First-principles data

compound; case; method; remark; result
zircon-type HfSiO4; defect pair of a substitutional lanthanum impurity at the hafnium site and an oxygen-site vacancy, charge -2, spin 1/2, about Cs symmetry, nucleus: O with 1 Si at 1.72 Å and 2 Hf at 2.07 to 2.19 Å, 4.34 Å from the atom with the most spin, mean of 2 alike; HSE; -; "isotropic ¹⁷O hyperfine constant A_iso -23.2 MHz; ¹⁷O dipolar hyperfine coupling T (A∥ = a_iso + 2T) -2.41 MHz; nuclear quadrupole coupling constant of ¹⁷O 2.52 MHz; nuclear quadrupole coupling asymmetry η 0.81; N↑ − N↓ in the atom's Voronoi cell 0.019 electrons; site-projected net spin of s character (PAW sphere) 0.002 electrons"
diamond cubic Si; defect pair of gold at a substitutional site and a vanadium interstitial, in its lowest form at each charge; HSE; the spin is unsure; "change in defect formation energy at -1.5% volumetric strain under hydrostatic deformation, charge state 0 91 meV; change in defect formation energy at +1.5% volumetric strain under hydrostatic deformation, charge state 0 -89 meV; ΔEf at -2% biaxial strain in the (001) plane, lowest-energy defect orientation, q = 0 71 meV; ΔEf at +2% biaxial strain in the (001) plane, lowest-energy defect orientation, q = 0 -208 meV; ΔE_form (-1% strain, uniaxial stress ∥ [110], q = 0, most stable orientation) 10 meV; ΔE_form (+1% strain, uniaxial stress ∥ [110], q = 0, most stable orientation) -72 meV"
Ge(100)-(2×1) with one OH and one H coadsorbed on each dimer in a non-alternating arrangement along the row; F atom (bonded to Ge of the surface) of reacted XeF2 (split into Xe (with no bond to the surface) and 2 × F (on Ge)), coverage 0.78 per nm²; HSE06 ΔSCF on r2SCAN+rVV10 geometries; "its lab check passed, but had no case like this; other products may be lower"; F 1s core ionization energy (relative to the vacuum level of the surface with no adsorbate, calibrated using one experimental peak) 689.27 eV
non-crystalline In–Ga–Zn oxide with [In]:[Ga]:[Zn] = 3:1:2; "In atom (bonded to 6 O; 3.87 Å from the defect) at an O vacancy (charge 0; the missing O was bonded to 1 In and 2 Zn; nearest metals Zn at 1.7 Å, Zn at 1.8 Å, In at 1.8 Å, In at 3.2 Å and Ga at 3.5 Å)"; HSE06 on r2SCAN geometries; "such values missed their lab check, which had only other elements; a learned potential made the glass"; ¹¹⁵In nuclear quadrupole coupling constant (C_Q) -113 MHz
hydroxylated bixbyite In2O3(111), with 3.4 bridging OH per nm²; "surface O atom (bonded to In, and to Sn of the adsorbate; accepting an H bond from O; 0.7 Å above the adsorbate-free surface's top heavy atom) beside the adsorbed product of the step O-H* + Sn(NMe2)4 → O-Sn(NMe2)3* + HNMe2, coverage 0.56 per nm²"; r2SCAN on r2SCAN+rVV10 geometries; the product may have lower forms; "Bader atomic charge q(O) in the electronic ground state -1.24 e; Bader charge on O in the core-hole state, including the charge of the hole -0.76 e"
amorphous In-Zn-O with In:Zn = 1:5; Zn atom (bonded to 4 O at 1.96 to 2.04 Å) (the lower in coupling of 2 such), defect-free, quenched sample 6; LAK on r2SCAN geometries; "such values missed their lab check; a learned potential made the glass; the sign means little, as η is near 1"; QCC C_Q for Zn-67 15.0 MHz
zinc blende InP; defect pair of a substitutional yttrium impurity at the indium site and an indium-site vacancy, in the lowest form on its migration path; r²SCAN; "a rival form or path lies close; an unsure charge correction; this method missed its lab check"; "V_rel (q = -3, EF = VBM) -9.9 Å³; relaxation volume of the defect with charge -3, electron chemical potential at the CBM -50.9 Å³"
amorphous In-Ga-Zn oxide (In:Ga:Zn = 3:2:1); "O atom (bonded to 1 In, 1 Ga and 1 Zn; 3.12 Å from the defect) at an O vacancy (charge 0; the missing O was bonded to 1 In, 1 Ga and 1 Zn; nearest metals In at 1.8 Å, Ga at 2.5 Å, Zn at 2.6 Å, Zn at 2.7 Å and In at 3.3 Å)"; r²SCAN; "such values missed their lab check; a learned potential made the glass; it may ionize in a larger cell"; "C_Q (e²qQ/h) of ¹⁷O 5.57 MHz; asymmetry parameter of the nuclear quadrupole interaction 0.61"